Computed values

We ran HSE06 on r2SCAN geometries on an O atom (bonded to 3 Ga; 2.69 Å from the defect) at interstitial H (charge -1; as H on metal; nearest metals Ga at 1.5 Å, Ga at 2.9 Å, Ga at 2.9 Å, Ga at 3.0 Å and Ga at 3.3 Å) in Ga₂O₃ in the amorphous phase (remark: such values missed their lab check; a learned potential made the glass; usually not the lowest form at this charge) and found that its quadrupole coupling C_Q of ¹⁷O is 6.46 MHz. We ran LC-ωPBE-D3(BJ)/SMD//B3LYP-D4 on the oxidative attack of H₂O₂ on the Si–Ge bond of the Si(GeH₃)₂F–GeH₃ cluster model of SiGe in water (stepwise oxidative pathway, 1 M etchant, 3 added explicit waters) (remark: this method missed its lab check; ωB97M-V's barriers for Ge and SiGe are far above those from measured etch rates) and found that its Gibbs energy barrier at 25 °C (largest rise from the reactants or any minimum reached first) is 108.3 kJ/mol and its log10 of the Eyring rate per bond in s⁻¹ (25 °C, 1 mol/L of etchant) is -6.2. We ran r2SCAN+rVV10 on a Cl atom (bonded to Si, and to Hf of the surface) of intact adsorbed SiCl4 on a-HfO₂ (6.7 OH/nm²) (coverage = 0.84/nm2) (remark: one small patch, and a learned potential made the glass; at best metastable, as a reacted form is lower) and found that its bond length Cl-Si is 2.32 Å, its bond length Cl-Hf (to the surface) is 2.67 Å and its height above the adsorbate-free surface's top heavy atom is -0.6 Å. When HfF4 adsorbed on amorphous SiO2 with 2.1 OSiMe3 and 2.1 OH per nm² (coverage 0.69 per nm², intact) is calculated with ωB97M-V//r2SCAN+rVV10 (remark: not checked against measurements; distant slab atoms move, so it may depend on the cell's size; one small patch, and a learned potential made the glass; the surface is metastable, as it has a lower form), the adsorption energy (negative if bound) is -1.47 eV.